DFT results

* tetragonal Cr<sub>2</sub>LaSi<sub>2</sub> in I4/mmm: MACE-MPA-0 (machine-learned potential) (remark: not the ground state; doubtful: it relaxed to a cell whose proportions differ from the given one's by over 8%) ΔH<sub>f</sub> -0.35 eV atom⁻¹
* rhombohedral Ag<sub>3</sub>RhBa<sub>4</sub> in R-3m: LAK average DOS within approximately ±0.2 eV of the Fermi level 0.566 states/eV per atom